| crystal | system | theory | center-to-ligand d_min(In–O) [angstrom] | maximum In–O distance (central atom to ligand) [angstrom] | smallest angle subtended at indium by two bonded oxygen atoms [degrees] | θ_max(O–In–O) [degrees] |
|---|---|---|---|---|---|---|
| gaseous In(acac)3⁺ | doublet, cation of: tris(acetylacetonato)indium | ωB97X-D3(BJ) | 2.069 | 2.279 | 78 | 167 |